Ge5Si3 (space group P3m1) | GFN1-xTB (tight binding) | volume 23.4 Å³ per atom